First-principles data

We ran TASK on the nitrogen-vacancy–hydrogen complex near the interface of Si3N4-capped polar GaN (interface 1 between GaN (Ga face, (0001)) and amorphous Si3N4, 1.2 Å into the Si3N4) (remark: one site in one model; a metastable level in HSE06; the passivant doesn't stay bonded at the defect; the same calculation in HSE06 missed its lab check) and found that its transition level above valence band of GaN (+2/+1) is 1.64 eV.
We ran TASK on Al2O3/GaN(0001) with Ga_Al near the interface (GaN(000-1)/a-Al2O3, N face, interface 2, 1.1 Å into a-Al2O3, site coordinated by 1 N + 4 O) (remark: one site in one model; one charge is only metastable; the same calculation in HSE06 missed its lab check) and found that its transition level above valence band of GaN (+1/0) is -0.60 eV.
When an O interstitial near the Al2SiO5/GaN(0001) interface (5.4 Å into the GaN from interface 2, the N face, (000-1), of GaN against Al2SiO5, bonded to 4 Ga at charge +2, bonded to 3 Ga at charge -2) is calculated with TASK (remark: one site in one model; the same calculation in HSE06 missed its lab check), the transition level above valence band of GaN (0/-2) is 2.29 eV.
We ran HSE06 on a Ga dangling bond (backed by three N) with added S near the interface of SiO2 on the polar faces of GaN (0.7 Å into the GaN from interface 1, the Ga face, (0001), of GaN against SiO2) (remark: one site in one model; a metastable level; a lower structure may be missing; the passivant also bonds to other atoms; this method missed its lab check) and found that its transition level above valence band of GaN (+1/0) is 2.21 eV and its transition level above valence band of GaN (0/-1) is 1.66 eV.
We ran r2SCAN on an N vacancy with added F near the interface of HfO2 on GaN(0001) (1.5 Å into the GaN from interface 1, the Ga face, (0001), of GaN against HfO2) (remark: one site in one model; a metastable level in HSE06; includes a wider rearrangement of the stack; the same calculation in HSE06 missed its lab check) and found that its transition level above valence band of GaN (+2/+1) is 2.28 eV.